Calculated properties

Task: estimate the r2SCAN meta-GGA result for the N dopant at the O site of amorphous In-Ga-O with cation ratio In:Ga = 1:5 (charge 0, with N bonded to Ga at 1.91 Å, Ga at 1.94 Å, In at 2.12 Å) (remark: a learned potential made the glass).
Answer: QTAIM charge of that N atom -1.13 e